Simulation summary

Task: estimate the DFT (LDA) result for Bi incorporated on the Mo sublattice (Bi_Mo) (site 2 of 2) in Mo2WNbS8 (space group P3m1) (1 in 6).
Answer: DOS within ~0.4 eV of EF 0.281 states/eV per atom